DFT results

We ran LAK + Landauer transport on a Σ5 (001) coincidence-site-lattice twist boundary decorated with aluminum in body-centred cubic molybdenum (substituting for Mo, 1.01 solute atoms per nm²) (remark: the same calculation in r2SCAN missed its lab check on pure metals' clean boundaries; may not be converged) and found that its excess specific resistance relative to the clean boundary is 0.050 fΩ m², its resistance–area product (RA) is 1.23 fΩ m², its average probability of electron reflection is 59.6 % and its area-normalised Landauer conductance, G/A is 0.4828 ×10¹⁵ S/m². When the reaction Al(N(CH3)2)(MeCp)* → Al(MeCp)* + N(CH3)2* on Al/Sc-terminated Al3Sc(111) is calculated with harmonic transition-state theory on RPBE//rev-vdW-DF2, the log10 of the forward rate coefficient in s⁻¹ at 200 °C is 8.0, the log10 of the forward rate coefficient in s⁻¹ at 300 °C is 8.9, the log10 of the forward rate coefficient in s⁻¹ at 400 °C is 9.6 and the log10 of the reverse reaction rate per site in s⁻¹ at unit coverages and 300 °C is 7.1. When the initial uptake of HfI4 after the inhibitor trimethoxy(propyl)silane (100 Pa; a layer with a one-molecule gap in each cell wherever it stays) on bare W(110) versus amorphous Si3N4 with 4.3 NH2 and 4.3 NH per nm² (precursor at 10 Pa) is calculated with transition-state theory on rev-vdW-DF2//r2SCAN+rVV10 (no better than guessing on published processes) (remark: this method missed its lab check on sticking probabilities; first steps on ideal surfaces, not a film's selectivity; one patch of a glass that a learned potential made; the slab has a lower form; this approach missed its lab check on selectivity), the log10[uptake rate on W(110) / uptake rate on Si3N4] at 150 °C is 0.0. We ran HSE06 on r2SCAN geometries on an In atom (neighbours O at 2.11, 2.12, 2.15, 2.22, 2.24 and 2.42 Å; nearest metal Zn at 2.93 Å; 4.68 Å from the defect) at an O vacancy (charge +1; the missing O was bonded to 1 Ga and 3 Zn; nearest metals Ga at 1.9 Å, Zn at 2.1 Å, Zn at 2.8 Å, Zn at 3.1 Å and Ga at 3.3 Å) in amorphous InGaZnO4 quenched at 3 K/ps (remark: not checked against measurements; a learned potential made the glass; it may ionize in a larger cell; this method's Ga and In couplings were 30 to 70% too small in two measured radicals; the isotropic part lacks core polarization; this form is never the stable one in HSE06) and found that its Fermi contact term for ¹¹⁵In is 49.3 MHz, its A_min(¹¹⁵In) (hyperfine principal value of smallest magnitude) is 48.3 MHz, its ¹¹⁵In hyperfine coupling tensor principal component (intermediate in magnitude) is 48.6 MHz and its largest-magnitude principal value of the ¹¹⁵In hyperfine tensor is 51.1 MHz. We ran B2GP-PLYP-D3(BJ)//ωB97X-D3(BJ) on the reaction InF3(C2H4)(g) + e⁻ → InF2(C2H4)(g) + F⁻(g) (remark: not checked against measurements) and found that its thermochemical threshold at 0 K is 1.28 eV. We ran HSE06-D3//r2SCAN+rVV10 on SiH2(NMe2)2 adsorbed on Si0.5Ge0.5(100)-(2×1), with one H on each dimer atom (coverage 0.82 per nm², intact) (remark: not checked against measurements; one random arrangement of the alloy) and found that its adsorbate binding energy Eb (more negative = stronger binding) is -0.67 eV. We ran r2SCAN+rVV10 on HfO2:Y,Sc (Pbcn, cation fractions 6.25% Y and 6.25% Sc, compensating V_O on 3.12% of O sites) (stress-free, one quasi-random Hf28Y2Sc2O62 cell) and found that its effective number of nearest neighbors of Y is 5.6, its average first-shell bond length of Y is 2.242 Å, its effective number of nearest neighbors of Hf is 5.7, its average first-shell bond length of Hf is 2.076 Å, its effective number of nearest neighbors of Sc is 4.7 and its average first-shell bond length of Sc is 2.060 Å. We ran rev-vdW-DF2 on substitutional Ru at the Mo site 2.4 Å below the Si-terminated (10-11) surface of hexagonal MoSi2 and found that its Ru z-coordinate relative to the top atoms of the clean slab (positive towards vacuum) is -2.46 Å, its Ru off-centering distance is 0.11 Å, its shortest Ru–Si distance is 2.46 Å, its partial charge on Ru from Bader analysis is -0.72 e and its maximum relaxation distance of any host atom is 0.23 Å. We ran r2SCAN meta-GGA on an In atom (bonded to 5 O; to 6 O without the defect; 3.59 Å from the defect) at interstitial H (charge +1; as a hydroxyl; nearest metals In at 2.6 Å, In at 2.6 Å, Zn at 2.7 Å, Zn at 2.8 Å and Zn at 3.0 Å) in a-InZnO (In:Zn = 2:1) (remark: such values missed their lab check, which had only other elements; a learned potential made the glass; includes a lasting rearrangement of the glass) and found that its nuclear quadrupole interaction constant C_Q(¹¹⁵In) is -234 MHz and its electric-field-gradient (EFG) asymmetry η is 0.43. We ran rev-vdW-DF2 on the reaction Rh(C2H4)2(acac)(g) → Rh(s) + 2 C2H4(g) + 3/2 C2H2(g) + 2 CO(g) + 2 H2(g) (acac: acetylacetonate) (remark: this method missed its lab check, putting depositions too far uphill) and found that its electronic contribution to the reaction energy is 6.88 eV, its Gibbs free energy of reaction at 200 °C and 1 bar partial pressure of each gas is 1.45 eV, its Gibbs free energy of reaction at 300 °C and 1 bar partial pressure of each gas is 0.49 eV and its Gibbs free energy of reaction at 400 °C and 1 bar partial pressure of each gas is -0.47 eV. When aqueous-phase [RuO2F(OH)(H2O)] (trigonal bipyramidal, triplet) is calculated with ωB97M-V/SMD//B3LYP-D4 with no outer waters, the net spin population (α − β) on Ru is 0.94. When stepped Ru(10-15) with one Ru atom at a depth of 0.8 Å replaced by W is calculated with rev-vdW-DF2 (remark: this method missed its lab check on pure metals), the energy to replace one ruthenium atom with tungsten using the elemental solids as reservoirs is -0.29 eV and the energy of segregation from the corresponding site 3.9 Å deep to this site (negative if favorable) is 0.06 eV. When InAs (space group F-43m) doped with 6.6×10²⁰ cm⁻³ Ge occupying 3.7% of the As sublattice (periodic array of neutral dopants, at the undoped r2SCAN+rVV10 lattice, no spin-orbit coupling) is calculated with r2SCAN meta-GGA (remark: the same calculation in HSE06 missed its lab check), the theoretical Eg(charged) − Eg(neutral) for the undoped host with as many holes in jellium is 0.012 eV, the shift of the absorption edge to higher energy in the dopant-free host with the same number of holes in jellium is 0.442 eV, the hole optical mass in the jellium-doped pure host at equal carrier density is 0.482 m_e and the unscreened plasma frequency ħω_p (undoped host, same hole density, compensating jellium) is 1.37 eV. We ran binary-encounter-Bethe (BEB) theory on Hartree-Fock orbitals with an ωB97M-V threshold on gaseous MoPhF5 (name: pentafluoro(phenyl)molybdenum) (remark: not checked against measurements; Hartree-Fock's electronic state may differ from DFT's) and found that its total electron ionization cross section at 10 eV is 0.0293 Å², its total electron ionization cross section at 12 eV is 0.529 Å², its total electron ionization cross section at 15 eV is 1.43 Å², its total electron ionization cross section at 20 eV is 3.89 Å², its total electron ionization cross section at 30 eV is 9.71 Å² and its total electron ionization cross section at 50 eV is 15.8 Å². We ran r2SCAN meta-GGA on a Zn atom (bonded to 4 O; 2.67 Å from the defect) at an O vacancy holding one H (charge +1; as H on metal; the missing O was bonded to 2 In and 1 Ga; nearest metals Ga at 1.7 Å, In at 2.2 Å, In at 2.3 Å, Zn at 2.7 Å and Zn at 3.5 Å) in amorphous InGaZnO_x (In/Ga/Zn molar ratio 4/2/3) (remark: not checked against measurements; a learned potential made the glass; without the cell's charged background, about 0.2 eV higher per unit of positive charge; with the core hole its sign may differ) and found that its initial-state Zn 1s core-level binding energy shift relative to the Zn average in the defect-free film is -0.13 eV and its Zn 1s binding energy shift in the initial-state approximation, relative to the same atom without the defect is 0.16 eV. When gaseous RuO3F2⁻ (doublet, anion of: difluorotrioxoruthenium) is calculated with ωB97X-D3(BJ), the Ru Hirshfeld charge is 0.82 e, the algebraically smallest Hirshfeld charge of an individual oxygen atom is -0.34 e, the most positive stockholder (Hirshfeld) charge of any O atom is -0.32 e, the Hirshfeld charge on each F atom is -0.40 e, the Hirshfeld spin population ρ_spin(Ru) is 0.41 and the minimum Hirshfeld spin population on any O atom is -0.39. When Pd13Tl9 (P-3m1) (r2SCAN structure) is calculated with r2SCAN with spin–orbit coupling + Boltzmann transport with a constant mean free path (remark: the same calculation in r2SCAN missed its lab check; a component's sign depends on the scattering that is assumed), the ordinary RH at 295 K (H ∥ a, low-field limit, negative if electron-like) is -4.56 ×10⁻¹⁰ m³/C, the weak-field ordinary Hall constant at 295 K for a c-axis field (positive if hole-like) is 2.81 ×10⁻¹⁰ m³/C and the orientationally averaged weak-field ordinary Hall coefficient at 295 K is -2.10 ×10⁻¹⁰ m³/C. We ran LC-ωPBE-D3(BJ)/SMD//B3LYP-D4 with no outer waters on the aqueous half-reaction [RuO2(OH)(H2O)2]⁺ + H2O + 2 H⁺ + 2 e⁻ ⇌ [Ru(OH)3(H2O)3]⁺ (remark: the same calculation in ωB97M-V/SMD missed its lab check; the method's mean absolute error on like measurements is 0.44 V; a closed shell was kept, though an open one is lower) and found that its standard reduction potential vs. SHE is 1.48 V. We ran PBEsol on HSE06 geometries on the N-As pair (N_{O}–As_{Si}) in low quartz (silica) (charge +1, spin 1/2, about C1 symmetry, nucleus: O with 1 Si at 1.67 Å and 1 As at 1.68 Å, 2.78 Å from the atom with the most spin) and found that its ¹⁷O isotropic hyperfine coupling constant is -0.14 MHz, its ¹⁷O anisotropic HFCC A_aniso (A∥ = A_iso + 2A_aniso) is -5.23 MHz, its quadrupolar coupling constant χ of oxygen-17 is -8.32 MHz and its N↑ − N↓ in the atom's Voronoi cell is 0.027 electrons. When the (11-21) surface of TaSi2 (P6422) (outer planes as cut: TaSi2/Si/TaSi/Si at depths of 0.0/0.3/0.4/1.8 Å) is calculated with optB88-vdW//rev-vdW-DF2 (remark: not checked against measurements), the γ_surf is 2.57 J m-2. When Ni(CO)2 adsorbed on Ni/Si-terminated NiSi(010) (axes b < a < c) is calculated with optB88-vdW//rev-vdW-DF2 (remark: the same calculation in rev-vdW-DF2 missed its lab check), the formation energy relative to Ni(s), CH4(g), H2O(g) and H2(g) is 2.28 eV. We ran r2SCAN+rVV10 on an unsupported (10-10) nanosheet of 8 cation layers taken from the wurtzite polymorph of AlN (P6_3mc) (bare) (remark: not checked against measurements; the k-mesh can miss a band edge) and found that its ionisation energy (mean of both faces) is 5.84 eV, its electron affinity referenced to the mean vacuum level of the two surfaces is 2.62 eV and its theoretical Eg (counting any surface states) is 3.23 eV. We ran PBE0-D3(BJ) on gaseous SiMe3(OCH2CF3) and found that its coordination bond length Si-C, central atom to ligand is 1.862 Å, its coordination bond length Si-O, central atom to ligand is 1.670 Å, its central Si atomic charge from intrinsic atomic orbitals is 1.39 e and its Q_Bader of the central Si is 2.96 e. When the Rh–Pd pair (neutral atoms, isolated) (lowest electronic state found, classical scattering by the repulsive part of the potential, by centre-of-mass energy) is calculated with scalar-relativistic CCSD(T) (remark: not checked against measurements; less sure, as one determinant describes the pair poorly), the momentum-transfer cross section at 100 eV is 4.75 Å², the momentum-transfer cross section at 300 eV is 3.10 Å², the momentum-transfer cross section at 1000 eV is 1.82 Å² and the momentum-transfer cross section at 3000 eV is 1.01 Å².